DFT results

Crystal; Symmetry; System; Functional; Result
Ba2Au2SnAs; P-6m2; -; r²SCAN; "density of states N(E) averaged over approximately EF ± 0.2 eV 0.498 states/eV per atom; intraband plasma frequency ωp (isotropic average) 3.057 eV; ab-plane unscreened plasma frequency 3.724 eV; unscreened plasma frequency along c 0.550 eV; direction-averaged resistivity scaling figure of merit (ρ0λ) 31.79 10⁻¹⁶ Ω m²; resistivity–mean free path product in the basal plane 22.15 10⁻¹⁶ Ω m²"
Zr3PtNi2Zn3; P-62m; -; r²SCAN; density of states N(E) averaged over approximately EF ± 0.2 eV 0.661 states/eV per atom
TaRh5; Cmmm; -; LDA; density of states N(E) averaged over approximately EF ± 0.2 eV 0.826 states/eV per atom
WNi4; I4/m; ε = +2.4% along [110], all other strain components zero; r²SCAN; "density of states N(E) averaged over approximately EF ± 0.2 eV 0.885 states/eV per atom; E_strain 7.738 meV/atom; axial stress under uniaxial loading (tensile positive) 8.812 GPa"
beta-PdCu; -; -; r²SCAN; "density of states N(E) averaged over approximately EF ± 0.2 eV 0.850 states/eV per atom; average electron speed at the Fermi level 3.345 10⁵ m/s"
RuPtNiSi3; R3m; -; r²SCAN; density of states N(E) averaged over approximately EF ± 0.2 eV 0.583 states/eV per atom
titanium trialuminide; Pm-3m; external pressure of 12 GPa; HSE06; "density of states N(E) averaged over approximately EF ± 0.2 eV 0.451 states/eV per atom; average electron speed at the Fermi level 6.097 10⁵ m/s"
CaAuAs; P-6m2; uniaxially strained by +1.5% along [1-100]; optB88-vdW; "density of states N(E) averaged over approximately EF ± 0.2 eV 0.276 states/eV per atom; average electron speed at the Fermi level 3.981 10⁵ m/s; E_strain 1.123 meV/atom; axial stress under uniaxial loading (tensile positive) 1.010 GPa"